Computed values

The adsorbed product of the step Ti(NMe2)3* → Ti(NMe2)2* + NMe2* (earlier: Ti(NMe2)4 dissociates at its bond to NMe2) on bare Ru(0001) (coverage 0.99 per nm²) was studied in r2SCAN on r2SCAN+rVV10 geometries (remark: the product may have lower forms), where its electron work function (EWF) with adsorbate equals 3.20 eV.